Computed values

Q: What does DFT-r2SCAN give for a Na substitutional on Zr in zirconium nitride (space group Fm-3m) (element-rich limits at μi = μi(pure element) or where a vacancy formation energy reaches zero, other compounds neglected) (remark: not checked against measurements)?
A: The solution energy of Na under Zr-rich conditions, relative to bulk Na is 1.45 eV and the solution energy of Na under N-rich conditions, relative to bulk Na is -0.77 eV.